Simulation summary

the gas-phase protolysis Ir(EtCp)(CO)2 + HI → IrI(CO)2 + EtCpH (EtCpH: 1-ethylcyclopentadiene) was studied in ωB97X-D3(BJ), where its distance between the newly bonded Ir and I atoms in the first product equals 2.52 Å, its MBO of the newly formed Ir–I bond in product 1 equals 1.04, its net atomic charge of Ir in the first product by Hirshfeld partitioning equals 0.05 e, its length of the newly formed H–C bond in the second product equals 1.11 Å and its MBO of the newly formed H–C bond in product 2 equals 0.92.